At the PET-OMAD-S (machine-learned potential) level, Mg2RhAu (P4/mmm) (remark: doubtful: the cell and its end members may not have kept one structure) shows an excess enthalpy over a mechanical mixture of Pm-3m MgRh and Pm-3m MgAu of -36.55 meV/atom.